First-principles data

According to DFT-r2SCAN, monoclinic Ag2Zn in C2/m has an elastic constant (C46) of -10.5 GPa.
At the r2SCAN+rVV10 level, orthorhombic RaAgAmTe3 in Cmcm shows a states at Fermi level with spin-orbit coupling of 0.65 per eV per atom.
At the r2SCAN + SOC level, KBaBP2O8 in Cc shows a valence spin splitting of 9 meV and a conduction spin splitting of 0.00 meV.
According to DFT-r2SCAN, orthorhombic Ni5AlAs2 in Immm has an electrons per atom (filled shells, Ni 3d) of 8.9, a band centre from the Fermi level (filled shells, Ni 3d) of -2.18 eV, an electrons per atom (filled shells, Al 3p) of 2.3, a band centre from the Fermi level (filled shells, Al 3p) of -4.03 eV, an electrons per atom (filled shells, As 4s) of 1.7 and a band centre from the Fermi level (filled shells, As 4s) of -12.15 eV.